Simulation summary

Crystal	Symmetry	Theory	Result
orthorhombic Ta3GeC	Cmcm	vdW-DF	density of states within about 0.2 eV of the Fermi energy 0.388 states/eV per atom
tetragonal AlRhMo	I4mm	DFT-PBEsol	density of states within about 0.2 eV of the Fermi energy 0.622 states/eV per atom; mean Fermi velocity ⟨vF⟩ 2.934 10⁵ m/s; polycrystalline shear modulus in the Voigt-Reuss-Hill approximation 119.4 GPa; VRH-averaged elastic modulus E 304.8 GPa; direction-averaged Drude plasma frequency 3.641 eV; ωp (basal plane) 4.044 eV